{"formula": "BaGdFe2O5", "sg": "No. 51", "xc": "r²SCAN+U", "net magnetic moment [μB per atom]": 0.00}
{"formula": "orthorhombic yttrium manganite", "sg": "No. 62", "xc": "r²SCAN+U", "net magnetic moment [μB per atom]": 0.80, "measured": "YMnO3 (hexagonal, P63cm): saturation moment per atom 0.04 μB (in a saturating field, average per Mn over oxygen-deficient strained film on Al2O3 with coexisting ferromagnetic and antiferromagnetic regions, SQUID magnetometry)"}
{"formula": "TlAg2ReBr8", "sg": "No. 10", "xc": "r²SCAN+rVV10", "net magnetic moment [μB per atom]": 0.00}
{"formula": "Ni14AlAs", "sg": "No. 123", "xc": "DFT (r2SCAN)", "net magnetic moment [μB per atom]": 0.49}